Relaxed structures from a DFT study of interstitial Ar in Zn4SeS3 (P-43m)

They can include metastable forms and reference structures, such as a clean host or a free molecule. Learned potentials proposed many of the starting structures, and made any amorphous part.

A periodic cell (ArS18Se6Zn24, charge +2), relaxed in r2SCAN:
49
Lattice="-5.4591 -5.4591 5.4591 -5.4591 5.4591 5.4591 -5.4591 0 -10.9182" pbc="T T T"
Zn -6.952 1.472 -6.946
S -8.26 -2.724 -5.609
Se -5.591 0.125 -5.469
S -8.289 2.75 -5.5
Zn -9.131 1.031 -4.297
Zn -9.639 -3.95 -4.18
Zn -6.792 -1.582 -4.217
Ar -11.628 2.554 -3.201
S -10.995 -2.726 -2.795
S -8.071 -0.247 -2.787
S -2.81 0.014 -2.801
S -5.531 2.7 -2.719
Zn -4.111 -1.451 -1.562
Zn -9.544 -1.493 -1.471
Zn -6.709 1.156 -1.5
S -9.392 2.547 -1.454
Zn -9.506 4.745 -1.521
Zn -6.835 -3.972 -1.449
Zn -12.73 0.933 -1.08
S -8.219 -2.754 -0.044
Se -10.935 -0.15 -0.018
Se -5.397 -0.142 -0.007
Se -0.067 -0.029 -0.047
S -8.035 2.354 0.097
Zn -2.01 -0.975 0.898
Zn -6.942 4.133 1.344
Zn -9.573 -3.991 1.381
Zn -12.381 -1.477 1.417
Zn -6.903 -1.447 1.358
Zn -4.176 1.442 1.354
Zn -9.534 1.159 1.477
S -13.581 0.236 2.507
S -10.876 2.651 2.595
S -5.629 2.697 2.64
S -5.529 -2.779 2.678
S -2.864 0.053 2.713
S -8.186 -0.143 2.782
Zn -6.918 -4.072 3.998
Zn -4.196 -1.414 3.953
Zn -6.903 1.352 4.028
Zn -4.244 3.96 3.971
Zn -9.576 -1.472 4.073
S -8.335 2.656 5.33
S -8.237 -2.778 5.436
Se -11 -0.026 5.375
Se -5.49 -0.01 5.459
Zn -6.928 -1.425 6.803
Zn -9.636 1.362 6.814
S -8.338 -0.108 8.127

A periodic cell (ArS18Se6Zn24, charge +2), relaxed in r2SCAN with forces of up to 0.13 eV/Å left:
49
Lattice="-5.4591 -5.4591 5.4591 -5.4591 5.4591 5.4591 -5.4591 0 -10.9182" pbc="T T T"
Zn -6.931 1.347 -6.874
Zn -9.543 4.028 -6.728
S -8.276 -2.761 -5.545
Se -5.486 -0.056 -5.491
S -8.265 2.601 -5.437
Zn -6.96 -1.47 -4.199
Zn -9.619 -4.019 -4.149
Zn -9.596 1.308 -4.066
Zn -3.993 1.28 -4.147
Zn -12.39 -1.441 -3.983
S -5.495 -2.68 -2.817
S -8.231 -0.109 -2.781
S -10.996 2.67 -2.773
S -10.975 -2.783 -2.713
S -2.847 0.041 -2.529
Zn -6.512 1.034 -1.819
Zn -9.825 4.395 -1.831
Zn -6.975 -3.947 -1.553
Zn -9.572 -1.471 -1.4
Zn -12.381 1.365 -1.391
Zn -4.158 -1.46 -1.298
Ar -8.799 2.033 -0.259
S -6.936 4.076 -0.161
S -8.218 -2.785 -0.041
Se -11.072 -0.158 -0.016
Se -0.102 -0.063 0.047
Se -5.545 -0.015 0.046
Zn -12.428 -1.561 1.371
Zn -6.908 -1.497 1.355
Zn -1.542 -1.478 1.385
Zn -4.133 1.373 1.442
Zn -10.023 0.874 1.845
Zn -6.865 4.048 2.033
S -10.846 -2.785 2.602
S -13.66 0.055 2.553
S -8.168 -0.076 2.716
S -2.804 -0.052 2.724
S -5.57 -2.779 2.76
S -5.448 2.601 2.941
Zn -9.43 -1.549 4.006
Zn -4.152 -1.407 4.03
Zn -6.916 -4.038 4.193
Zn -6.932 1.294 4.184
Se -10.808 0.14 5.172
Se -5.533 -0.108 5.516
S -8.333 2.609 5.491
S -8.271 -2.751 5.556
Zn -9.585 1.353 7.031
S -8.265 -0.069 8.255

A periodic cell (ArS18Se6Zn24, charge +1, atomic moments summing to 0.7 μB), relaxed in r2SCAN:
49
Lattice="-5.4591 -5.4591 5.4591 -5.4591 5.4591 5.4591 -5.4591 0 -10.9182" pbc="T T T"
Zn -6.823 -1.351 -9.494
Zn -6.938 1.366 -6.885
Zn -9.502 -1.325 -6.765
Se -5.497 -0.107 -5.564
S -8.369 2.713 -5.625
S -8.186 -2.744 -5.453
Se -10.909 -5.411 -5.438
Zn -6.884 -1.432 -4.06
Zn -9.569 1.413 -4.083
Zn -9.456 -4.089 -4.027
Zn -12.19 -1.389 -3.896
S -5.977 1.937 -3.554
S -8.397 -0.177 -2.793
S -10.894 -2.829 -2.662
S -5.418 -2.681 -2.738
S -2.7 0.026 -2.694
S -13.583 0.069 -2.69
S -10.908 2.74 -2.72
Zn -7.067 1.121 -1.492
Zn -9.428 4.009 -1.466
Zn -6.759 -4.029 -1.412
Zn -4.055 -1.36 -1.374
Zn -9.584 -1.5 -1.32
Zn -12.25 1.413 -1.331
S -8.119 -2.723 0.01
Se -5.472 0.057 -0.027
S -8.137 2.708 -0.037
Se -10.891 -0.032 0.07
Zn -12.451 -1.488 1.186
Zn -9.354 -4.191 1.26
Zn -6.819 -1.356 1.433
Zn -9.503 1.449 1.408
Zn -4.053 1.445 1.399
Zn -6.844 4.117 1.383
S -13.53 -0.046 2.731
S -2.774 -0.011 2.709
S -5.443 2.803 2.667
S -5.465 -2.597 2.844
S -8.12 0.11 2.754
Ar -10.77 -2.038 3.952
Zn -6.776 1.538 4.048
Zn -6.833 -3.992 4.093
Zn -8.852 -0.662 4.772
Se -5.516 0.035 5.479
S -8.142 2.804 5.471
S -8.071 -2.661 5.593
Se -10.848 0.323 5.737
Zn -9.395 1.663 7.077
Zn -9.578 -1.285 9.441

A periodic cell (ArS18Se6Zn24, charge +1, atomic moments summing to 0.7 μB), relaxed in r2SCAN with forces of up to 0.10 eV/Å left:
49
Lattice="-5.4591 -5.4591 5.4591 -5.4591 5.4591 5.4591 -5.4591 0 -10.9182" pbc="T T T"
Zn -6.884 1.363 -6.871
Zn -9.278 -1.445 -6.556
Se -5.479 0.003 -5.456
S -8.199 2.682 -5.471
Se -10.904 5.308 -5.41
S -8.017 -2.846 -5.311
Zn -9.487 -4.163 -4.057
Zn -9.588 1.399 -4.109
Zn -6.845 -1.341 -3.992
S -10.924 -2.852 -2.788
S -8.277 0.012 -2.771
S -5.534 -2.695 -2.678
S -13.536 -0.199 -2.728
S -2.8 -0.071 -2.748
S -10.945 2.704 -2.738
Zn -6.994 1.572 -1.603
Zn -9.606 -1.464 -1.518
Zn -6.87 -4.091 -1.404
Zn -4.123 -1.433 -1.363
Zn -12.303 1.328 -1.447
Zn -9.58 4.068 -1.417
Se -5.553 0.195 -0.261
S -8.259 -2.744 -0.06
Se -10.906 -0.029 -0.059
S -8.262 2.748 -0.032
Zn -7.565 -0.728 0.716
Zn -12.359 -1.365 1.315
Zn -4.139 1.401 1.349
Zn -9.71 1.541 1.341
Zn -9.563 -4.062 1.407
Zn -6.899 4.017 1.381
Zn -1.472 -1.458 1.466
Ar -5.713 -1.212 2.374
S -10.949 -2.658 2.627
S -2.779 -0.026 2.737
S -8.416 0.154 2.686
S -5.526 2.681 2.72
S -13.64 -0.052 2.751
S -4.982 -3.534 3.414
Zn -9.593 -1.392 4.024
Zn -4.06 3.951 4.028
Zn -6.951 1.411 4.064
Zn -7.032 -4.25 4.157
S -8.235 -2.749 5.41
Se -5.495 -0.039 5.427
Se -10.954 -0.022 5.484
S -8.279 2.701 5.529
Zn -6.805 -1.524 6.803
Zn -9.424 1.176 6.904

A periodic cell (ArS18Se6Zn24), relaxed in r2SCAN with forces of up to 0.10 eV/Å left:
49
Lattice="-5.4591 -5.4591 5.4591 -5.4591 5.4591 5.4591 -5.4591 0 -10.9182" pbc="T T T"
Zn -6.876 1.409 -6.939
Zn -9.498 4.035 -6.849
S -8.205 -2.856 -5.569
Se -5.49 -0.065 -5.585
S -8.207 2.667 -5.472
Zn -6.812 -1.583 -4.228
Zn -9.526 -4.078 -4.068
Zn -9.394 1.231 -4.067
Zn -4.147 1.372 -4.142
Ar -12.48 3.046 -3.094
S -10.916 -2.745 -2.776
S -8.022 -0.259 -2.823
S -2.786 0.051 -2.767
S -13.626 -0.035 -2.727
S -5.498 2.605 -2.684
S -10.113 1.981 -2.077
Zn -4.259 -1.389 -1.657
Zn -9.458 -1.46 -1.451
Zn -6.986 1.313 -1.404
Zn -9.402 3.979 -1.335
Zn -12.151 1.109 -1.227
S -8.173 -2.823 -0.036
Se -5.487 -0.036 -0.048
Se -0.045 0.004 -0.039
Se -10.841 -0.298 0.174
S -8.033 2.725 0.16
Zn -2.179 -0.746 0.69
Zn -6.861 -1.461 1.335
Zn -9.431 1.304 1.345
Zn -4.253 1.572 1.3
Zn -12.372 -1.56 1.482
Zn -6.836 4.14 1.469
S -10.941 2.575 2.586
S -5.427 -2.741 2.659
S -13.674 -0.06 2.703
S -8.141 -0.084 2.717
S -2.961 0.221 2.659
S -5.498 2.799 2.771
Zn -6.847 -4.014 3.97
Zn -9.545 -1.442 3.994
Zn -4.104 -1.389 4.031
Zn -12.317 1.328 4.009
Zn -6.875 1.399 4.01
S -8.405 2.744 5.179
S -8.198 -2.732 5.406
Se -10.902 -0.037 5.424
Se -5.491 0.007 5.453
Zn -6.874 -1.426 6.836
Zn -9.512 1.366 6.799

A periodic cell (ArS18Se6Zn24), relaxed in r2SCAN with forces of up to 0.19 eV/Å left:
49
Lattice="-5.4591 -5.4591 5.4591 -5.4591 5.4591 5.4591 -5.4591 0 -10.9182" pbc="T T T"
Zn -6.858 1.414 -6.895
S -8.201 2.796 -5.586
Se -5.505 -0.052 -5.521
S -8.214 -2.669 -5.423
Se -10.813 0.111 -5.446
Zn -9.531 -4.026 -4.065
Zn -9.395 1.511 -4.086
Zn -6.837 -1.41 -4.041
Zn -4.142 1.29 -4.034
Zn -11.571 -0.689 -3.284
S -2.722 -0.276 -2.967
S -5.664 2.751 -2.985
S -8.186 -0.014 -2.759
S -10.888 2.763 -2.769
S -13.6 0.175 -2.605
S -10.691 -2.697 -2.511
Zn -4.081 -1.428 -1.465
Zn -6.794 1.364 -1.49
Zn -9.486 4.065 -1.421
Zn -12.269 1.578 -1.302
Zn -9.288 -1.393 -1.209
S -3.545 1.917 -0.905
S -8.172 2.645 -0.115
Se -5.674 -0.26 -0.047
Se -10.869 0.047 -0.04
S -8.161 -2.888 0.101
Zn -4.212 1.198 1.208
Zn -6.783 3.904 1.233
Zn -12.41 -1.296 1.251
Zn -1.389 -1.379 1.363
Zn -9.457 1.394 1.389
Zn -6.911 -1.547 1.508
S -5.399 2.661 2.635
S -13.66 0.025 2.7
S -8.177 -0.028 2.749
S -2.744 0.028 2.652
S -10.929 2.658 2.694
S -5.439 -2.796 2.786
Zn -6.959 -4.253 3.857
Zn -9.639 -1.481 3.87
Zn -4.04 -1.378 4.04
Zn -6.843 1.421 4.039
Zn -12.278 1.336 4.077
Se -5.49 -5.416 5.419
Se -10.819 -0.058 5.432
S -8.17 2.749 5.42
Ar -7.412 -2.271 6.365
Zn -9.473 1.43 6.824
Zn -9.565 -1.364 9.44

A periodic cell (ArS18Se6Zn24, charge -1, atomic moments summing to 0.6 μB), relaxed in r2SCAN with forces of up to 0.16 eV/Å left:
49
Lattice="-5.4591 -5.4591 5.4591 -5.4591 5.4591 5.4591 -5.4591 0 -10.9182" pbc="T T T"
Zn -6.851 1.432 -6.882
S -8.139 -2.785 -5.561
Se -5.442 -0.03 -5.535
Se -10.901 0.016 -5.428
S -8.172 2.701 -5.408
Zn -6.76 -1.545 -4.187
Zn -9.472 -4.049 -4.086
Zn -12.288 -1.378 -4.042
Zn -9.367 1.252 -4.025
Ar -12.152 3.278 -3.34
S -8 -0.242 -2.788
S -2.764 0.067 -2.767
S -10.881 -2.73 -2.743
S -13.578 0.016 -2.703
S -5.474 2.633 -2.646
S -10.075 1.98 -2.009
Zn -4.179 -1.371 -1.553
Zn -14.914 -1.379 -1.355
Zn -9.46 -1.422 -1.409
Zn -6.97 1.332 -1.369
Zn -12.148 1.22 -1.261
Zn -9.376 3.999 -1.287
S -8.16 -2.789 -0.016
Se -16.321 0.032 -0.01
Se -5.512 -0.021 -0.007
Se -10.869 -0.245 0.186
S -8.017 2.734 0.205
Zn -2.385 -0.521 0.501
Zn -4.17 1.525 1.347
Zn -9.567 -4.052 1.355
Zn -6.842 -1.466 1.383
Zn -9.434 1.315 1.384
Zn -12.349 -1.517 1.534
Zn -6.801 4.125 1.528
S -10.909 2.616 2.641
S -5.42 -2.738 2.717
S -8.14 -0.091 2.732
S -13.655 -0.028 2.752
S -2.923 0.24 2.804
S -5.449 2.789 2.812
Zn -4.054 -1.361 4.043
Zn -12.292 1.356 4.043
Zn -6.854 1.375 4.043
Zn -6.848 -4.047 4.072
Zn -9.532 -1.408 4.062
S -8.398 2.629 5.197
S -8.174 -2.665 5.464
Se -10.913 -0.023 5.479
Zn -9.483 1.387 6.838

A periodic cell (ArS18Se6Zn24, charge -1, atomic moments summing to 0.6 μB), relaxed in r2SCAN with forces of up to 0.15 eV/Å left:
49
Lattice="-5.4591 -5.4591 5.4591 -5.4591 5.4591 5.4591 -5.4591 0 -10.9182" pbc="T T T"
S -8.084 -0.065 -8.143
Zn -9.511 -1.358 -6.825
Zn -6.833 1.393 -6.792
S -8.202 -2.717 -5.442
Se -10.894 0.006 -5.384
Se -5.411 -0.007 -5.412
S -8.18 2.749 -5.432
Zn -9.585 -4.012 -4.069
Zn -6.835 -1.433 -4.068
Zn -12.294 4.02 -4.078
Zn -9.48 1.413 -4.036
Zn -12.277 -1.293 -3.891
S -8.174 -0.062 -2.773
S -10.913 -2.712 -2.651
S -5.466 -2.715 -2.696
S -13.667 0.089 -2.66
S -10.901 2.741 -2.744
S -3.373 0.742 -2.06
Zn -6.786 1.333 -1.531
Zn -6.872 -4.013 -1.353
Zn -14.957 -1.392 -1.393
Zn -9.513 -1.356 -1.361
Zn -12.311 1.471 -1.387
Zn -9.502 4.083 -1.42
Zn -4.236 -1.309 -1.215
S -8.294 2.526 -0.249
S -8.232 -2.689 0.04
Se -10.958 0.036 -0.003
Se -0.02 0.003 -0.017
Se -5.634 -0.011 0.216
Zn -5.994 3.066 0.571
Zn -9.595 -3.934 1.437
Zn -12.434 -1.268 1.388
Zn -3.882 1.31 1.389
Zn -9.523 1.39 1.4
Zn -7 -1.422 1.572
Ar -7.785 3.807 2.368
S -11.075 -2.554 2.662
S -13.709 0.107 2.745
S -5.465 -2.681 2.806
S -8.303 0.004 2.868
S -5.195 2.496 2.87
Zn -6.842 1.369 4.11
Zn -6.871 -3.929 4.161
Zn -9.657 -1.436 4.232
S -8.216 2.747 5.479
Se -11.047 0.087 5.607
S -8.096 -2.572 5.661
Zn -9.554 1.45 6.895

A periodic cell (ArS18Se6Zn24, charge -2), relaxed in r2SCAN with forces of up to 0.11 eV/Å left:
49
Lattice="-5.4591 -5.4591 5.4591 -5.4591 5.4591 5.4591 -5.4591 0 -10.9182" pbc="T T T"
Zn -6.827 1.405 -6.88
Zn -9.621 4.014 -6.69
Se -5.441 -0.01 -5.466
S -8.105 2.67 -5.495
S -8.53 -2.578 -5.256
Se -11.012 0.099 -5.319
Zn -9.645 -4.193 -4.058
Zn -6.923 -1.382 -4.071
Zn -12.364 -1.417 -3.983
Zn -9.435 1.402 -4.02
Zn -12.59 3.62 -3.599
S -10.307 3.304 -3.244
S -2.733 0.068 -2.761
S -10.918 -2.75 -2.718
S -8.179 -0.013 -2.655
S -5.495 2.621 -2.595
Zn -13.413 2.086 -1.987
Zn -4.065 -1.333 -1.477
Zn -9.475 -1.502 -1.409
Zn -9.317 4.2 -1.414
Zn -6.874 1.346 -1.271
Ar -11.196 2.094 -0.709
S -8.08 -2.827 -0.017
Se -0.188 -0.033 0.027
Se -5.433 -0.028 0.06
S -8.156 2.749 0.075
Se -10.567 -0.51 0.401
Zn -9.556 -4.008 1.389
Zn -6.888 -1.426 1.401
Zn -4.067 1.476 1.432
Zn -6.838 4.105 1.436
Zn -12.39 -1.496 1.477
Zn -9.433 1.294 1.485
S -5.489 -2.691 2.745
S -13.483 0.15 2.713
S -10.87 2.764 2.656
S -8.093 -0.047 2.844
S -2.8 0.109 2.776
S -5.505 2.738 2.76
Zn -6.828 -4.038 4.067
Zn -9.529 -1.431 4.074
Zn -4.195 -1.228 4.1
Zn -12.14 1.43 4.061
Zn -6.87 1.45 4.111
S -8.26 2.778 5.338
S -8.189 -2.723 5.466
Se -10.85 0.002 5.501
Zn -9.427 1.454 6.892
S -8.306 -0.183 8.285

A periodic cell (ArS18Se6Zn24, charge -2), relaxed in r2SCAN with forces of up to 0.14 eV/Å left:
49
Lattice="-5.4591 -5.4591 5.4591 -5.4591 5.4591 5.4591 -5.4591 0 -10.9182" pbc="T T T"
Zn -6.838 -1.349 -9.448
Zn -6.9 1.269 -6.73
S -8.379 -2.624 -5.663
S -8.209 2.826 -5.571
Se -10.889 -5.45 -5.42
Se -5.606 -0.214 -5.324
Zn -9.393 -4.013 -4.051
Zn -9.55 1.553 -4.116
Zn -12.294 -1.432 -4.003
Zn -4.188 1.201 -4.002
Zn -7.308 -1.685 -3.657
S -7.81 0.571 -3.156
S -11.09 -2.875 -2.678
S -10.956 2.727 -2.705
S -2.713 -0.028 -2.618
S -5.324 -2.639 -2.477
Zn -8.821 -2.542 -2.019
Zn -12.407 1.462 -1.426
Zn -6.811 1.587 -1.428
Zn -9.623 4.013 -1.253
Zn -4.011 -1.317 -1.206
Ar -9.186 -0.378 -0.713
Se -5.543 0.066 0.046
S -8.191 2.725 0.089
S -8.108 -3.107 0.203
Se -11.598 0.621 0.621
Zn -12.364 -1.463 1.435
Zn -6.927 -1.475 1.356
Zn -4.098 1.437 1.419
Zn -6.891 4.075 1.444
Zn -9.563 1.505 1.552
S -5.513 -2.738 2.706
S -10.776 -2.635 2.717
S -8.154 0.019 2.725
S -2.803 0.018 2.713
S -5.482 2.751 2.765
S -13.768 -0.166 2.878
Zn -4.209 -1.308 3.984
Zn -12.237 1.281 4.004
Zn -6.833 -4.066 4.105
Zn -9.422 -1.374 4.071
Zn -6.885 1.43 4.095
S -8.171 -2.737 5.484
Se -10.863 -0.075 5.495
Se -5.509 0.043 5.503
S -8.154 2.754 5.555
Zn -9.535 1.411 6.861
S -8.194 0.017 8.153
Zn -9.529 -1.33 9.48

A periodic cell (ArS18Se6Zn24), relaxed in r2SCAN:
49
Lattice="-5.4591 -5.4591 5.4591 -5.4591 5.4591 5.4591 -5.4591 0 -10.9182" pbc="T T T"
Zn -6.899 1.494 -6.988
Zn -9.475 -1.38 -6.852
Se -5.405 0.163 -5.68
S -8.174 -2.724 -5.462
S -8.224 2.705 -5.494
Zn -6.734 -1.22 -4.284
Zn -9.542 -4.092 -4.06
Zn -9.527 1.359 -4.078
Zn -4.147 1.302 -3.888
S -10.908 -2.668 -2.796
S -8.182 -0.053 -2.793
S -11.028 2.592 -2.756
S -2.562 0.122 -2.672
S -5.504 2.704 -2.713
Ar -7.088 -3.109 -2.446
Zn -6.824 1.284 -1.476
Zn -9.558 -1.388 -1.367
Zn -3.936 -1.362 -1.404
Zn -12.409 1.322 -1.387
Zn -9.663 3.787 -1.357
Zn -7.666 -4.762 -0.742
S -8.058 2.633 -0.136
Se -5.468 -0.098 -0.03
Se -10.964 -0.003 0.048
Se -0.019 -0.014 0.005
S -8.374 -2.741 0.215
Zn -9.429 1.385 1.337
Zn -12.352 -1.467 1.404
Zn -6.862 -1.438 1.434
Zn -4.114 1.358 1.362
Zn -6.9 3.996 1.428
S -10.15 3.388 2.063
S -5.408 -2.691 2.745
S -13.872 -0.282 2.728
S -8.212 -0.029 2.732
S -2.738 0.009 2.693
S -5.492 2.675 2.724
Zn -9.562 -1.422 4.032
Zn -4.123 4.026 4.046
Zn -6.791 -3.952 4.112
Zn -6.892 1.372 4.053
Se -10.972 -0.018 5.448
Se -5.472 -0.01 5.425
S -8.234 -2.715 5.471
S -8.193 2.697 5.466
Zn -6.894 -1.363 6.825
Zn -9.568 1.407 6.85
Zn -6.874 4.037 6.863
S -8.265 -0.037 8.169

A periodic cell (ArS18Se6Zn24), relaxed in r2SCAN with forces of up to 0.11 eV/Å left:
49
Lattice="-5.4591 -5.4591 5.4591 -5.4591 5.4591 5.4591 -5.4591 0 -10.9182" pbc="T T T"
Zn -6.865 1.351 -6.974
S -8.24 -2.865 -5.597
Se -5.466 -0.084 -5.606
S -8.123 2.683 -5.548
Zn -6.73 -1.678 -4.291
Zn -9.26 1.171 -4.185
Zn -9.537 -4.08 -4.061
Zn -4.187 1.371 -4.105
S -8.029 -0.428 -2.95
Ar -12.171 2.9 -3.022
S -10.955 -2.771 -2.805
S -2.818 0.096 -2.687
S -5.565 2.623 -2.695
S -9.587 2.087 -2.178
Zn -4.299 -1.325 -1.554
Zn -9.459 -1.51 -1.519
Zn -7.34 1.449 -1.547
Zn -6.868 -4.071 -1.406
Zn -9.238 4.104 -1.289
Zn -12.458 0.937 -1.128
Se -5.663 0.055 -0.114
S -8.23 -2.81 -0.005
Se -10.796 -0.189 0.057
S -8.043 2.838 0.332
Zn -2.059 -0.837 0.765
Zn -6.89 -1.425 1.328
Zn -4.303 1.477 1.286
Zn -12.309 -1.496 1.416
Zn -9.416 1.353 1.405
Zn -6.817 4.215 1.599
S -2.94 0.126 2.636
S -5.467 -2.725 2.664
S -13.594 0.025 2.659
S -10.912 2.592 2.651
S -8.198 -0.109 2.751
S -5.506 2.743 2.793
Zn -6.878 -3.98 4.01
Zn -9.612 -1.469 4.026
Zn -4.128 -1.395 4.008
Zn -6.927 1.379 4.023
Zn -4.057 3.968 4.058
S -8.399 2.761 5.246
S -8.244 -2.744 5.441
Se -5.497 0.01 5.445
Se -10.931 -0.018 5.457
Zn -6.882 -1.435 6.806
Zn -9.548 1.405 6.802
S -8.234 -0.073 8.141
Se -10.935 0.003 10.853

A periodic cell (ArS18Se6Zn24, charge +2), relaxed in r2SCAN:
49
Lattice="-5.4591 -5.4591 5.4591 -5.4591 5.4591 5.4591 -5.4591 0 -10.9182" pbc="T T T"
Zn -6.925 1.368 -6.851
S -8.329 -2.843 -5.5
Se -5.473 -0.023 -5.46
S -8.273 2.674 -5.443
Zn -7.314 -1.12 -4.496
Zn -9.697 -4.115 -4.069
Zn -9.648 1.399 -4.091
Zn -12.37 3.979 -3.976
S -2.622 0.713 -3.019
S -11.061 -2.787 -2.772
S -8.304 -0.038 -2.808
S -5.607 2.817 -2.753
S -11.01 2.641 -2.692
Zn -9.702 -1.411 -1.56
Zn -6.808 1.244 -1.613
Zn -12.427 1.337 -1.426
Zn -9.624 3.92 -1.404
Zn -7.423 -4.506 -0.924
Zn -3.838 -1.445 -0.823
S -8.174 2.502 -0.228
S -8.285 -2.573 -0.132
Se -11.067 -0.087 -0.033
Se -0.159 -0.083 -0.012
Se -5.5 -0.04 -0.009
Zn -9.206 0.912 0.97
Zn -9.758 -3.741 1.241
Zn -6.819 3.593 1.328
Zn -6.887 -1.45 1.417
Zn -12.505 -1.402 1.414
Zn -4.073 1.321 1.45
S -8.754 4.243 2.495
S -13.846 -0.055 2.745
Ar -11.303 2.374 2.665
S -5.514 -2.713 2.758
S -8.257 -0.075 2.754
S -2.765 -0.067 2.762
S -5.468 2.552 2.81
Zn -9.636 -1.435 4.08
Zn -4.14 -1.41 4.054
Zn -6.902 1.288 4.101
Zn -4.165 3.979 4.106
Zn -6.879 -3.912 4.229
S -8.328 -2.71 5.529
Se -11.058 -0.142 5.55
Se -5.533 -0.092 5.502
S -8.182 2.443 5.693
Zn -6.994 -1.403 6.896
Zn -9.698 1.254 7.012
S -8.316 -0.093 8.268

A periodic cell (ArS18Se6Zn24, charge +2), relaxed in r2SCAN:
49
Lattice="-5.4591 -5.4591 5.4591 -5.4591 5.4591 5.4591 -5.4591 0 -10.9182" pbc="T T T"
Zn -6.91 -1.427 -9.368
Zn -6.941 1.395 -6.881
Zn -9.601 4.005 -6.773
S -8.34 -2.809 -5.518
Se -5.485 -0.01 -5.527
S -8.25 2.679 -5.431
Zn -7.314 -1.073 -4.505
Zn -9.665 -4.099 -4.063
Zn -9.644 1.393 -4.093
S -2.568 0.259 -3.055
S -3.749 -1.434 -2.885
S -11.028 -2.767 -2.767
S -8.292 -0.024 -2.778
S -5.502 2.718 -2.783
S -11.004 2.635 -2.688
Zn -6.807 1.277 -1.571
Zn -9.666 -1.422 -1.511
Zn -12.415 1.337 -1.41
Zn -9.621 3.916 -1.421
Zn -7.384 -4.527 -0.995
Zn -4.012 -1.469 -0.703
S -8.099 2.645 -0.195
S -8.251 -2.643 -0.096
Se -0.128 -0.087 0.046
Se -10.99 -0.043 -0.012
Se -5.566 0.033 0.109
Zn -9.139 1.042 0.993
Zn -9.632 -3.913 1.261
Zn -6.759 3.899 1.281
Zn -12.401 -1.439 1.401
Zn -6.914 -1.462 1.453
Zn -4.13 1.418 1.502
Ar -11.519 2.272 2.518
S -13.819 -0.107 2.706
S -5.581 -2.807 2.753
S -8.233 -0.036 2.752
S -2.832 -0.031 2.773
S -5.543 2.715 2.803
Zn -9.569 -1.471 4.014
Zn -4.207 -1.437 4.03
Zn -6.938 1.394 4.091
Zn -6.92 -4.059 4.201
Se -10.905 -0.024 5.398
S -8.31 -2.757 5.489
Se -5.556 -0.051 5.46
S -8.159 2.524 5.745
Zn -6.963 -1.419 6.858
Zn -9.627 1.266 7.022
S -8.277 -0.114 8.269

A periodic cell (ArS18Se6Zn24, charge -2), relaxed in r2SCAN:
49
Lattice="-5.4591 -5.4591 5.4591 -5.4591 5.4591 5.4591 -5.4591 0 -10.9182" pbc="T T T"
Zn -6.768 1.47 -6.839
Zn -9.486 3.987 -6.813
S -8.124 -2.753 -5.6
Se -5.424 -0.041 -5.542
S -8.139 2.698 -5.414
Zn -6.781 -1.525 -4.174
Zn -9.35 -4.027 -4.085
Zn -9.406 1.269 -4.075
S -10.848 -2.749 -2.786
S -8.091 -0.166 -2.812
S -2.738 0.048 -2.815
S -13.636 -0.107 -2.72
S -5.472 2.617 -2.721
S -10.479 2.429 -2.494
Zn -9.449 -1.449 -1.442
Zn -12.149 1.275 -1.388
Zn -6.933 1.307 -1.418
Zn -9.379 3.999 -1.343
Zn -3.438 -1.107 -0.849
S -8.167 -2.851 -0.097
Se -10.876 -0.178 0.039
Se -5.539 -0.031 -0.03
Se -16.181 0.056 0.031
S -8.176 2.598 0.088
Zn -2.112 -0.171 0.778
Zn -9.538 -4.093 1.333
Zn -6.839 -1.55 1.283
Zn -4.29 1.492 1.382
Zn -12.306 -1.477 1.465
Zn -9.556 1.298 1.467
Zn -6.98 3.967 1.473
S -8.165 -0.238 2.603
S -10.953 2.682 2.618
S -5.423 -2.807 2.653
S -13.6 -0.043 2.731
S -5.563 2.758 2.84
S -2.923 0.349 2.921
Zn -6.804 -4.13 4.02
Zn -9.513 -1.466 4.024
Zn -4.09 -1.406 4.006
Zn -6.916 1.235 4.004
Zn -12.202 1.352 3.971
S -8.807 2.086 4.815
Se -11.066 -0.252 5.427
S -8.191 -2.764 5.461
Se -5.467 -0.049 5.461
Zn -6.86 -1.445 6.844
Zn -9.623 1.147 6.757
Ar -7.633 2.964 7.435

A periodic cell (ArS18Se6Zn24, charge -1, atomic moments summing to 0.6 μB), relaxed in r2SCAN with forces of up to 0.13 eV/Å left:
49
Lattice="-5.4591 -5.4591 5.4591 -5.4591 5.4591 5.4591 -5.4591 0 -10.9182" pbc="T T T"
Zn -6.923 1.494 -7.008
Zn -9.467 -1.379 -6.849
Se -5.512 0.138 -5.665
S -8.243 2.694 -5.521
S -8.193 -2.743 -5.449
Zn -6.765 -1.295 -4.224
Zn -9.521 1.363 -4.066
Zn -9.53 -4.126 -4.043
Zn -4.108 1.295 -3.971
S -10.896 -2.674 -2.788
S -8.189 -0.072 -2.785
S -11.025 2.602 -2.745
S -5.476 2.69 -2.733
S -2.574 0.146 -2.633
Ar -7.012 -3.26 -2.328
Zn -6.805 1.278 -1.497
Zn -3.923 -1.355 -1.404
Zn -12.404 1.33 -1.378
Zn -9.546 -1.385 -1.333
Zn -9.649 3.84 -1.347
Zn -7.871 -4.977 -0.553
S -8.076 2.582 -0.159
Se -5.447 -0.084 -0.032
Se -0.021 -0.006 -0.01
Se -10.98 0.007 0.052
S -8.371 -2.632 0.235
Zn -9.425 1.372 1.346
Zn -6.956 4.125 1.295
Zn -12.35 -1.492 1.385
Zn -6.866 -1.396 1.439
Zn -4.125 1.4 1.352
S -10.157 3.383 2.069
S -13.892 -0.338 2.629
S -5.392 -2.679 2.732
S -2.755 0.012 2.667
S -5.529 2.74 2.662
S -8.187 0.003 2.762
Zn -9.542 -1.419 4.047
Zn -6.865 1.421 4.041
Zn -4.141 4.02 4.031
Zn -6.773 -3.932 4.103
Se -10.881 0.042 5.396
Se -5.463 0.004 5.42
S -8.198 -2.708 5.48
S -8.172 2.714 5.468
Zn -6.87 -1.356 6.835
Zn -9.534 1.391 6.847
Zn -6.86 4.043 6.858
S -8.244 -0.042 8.188
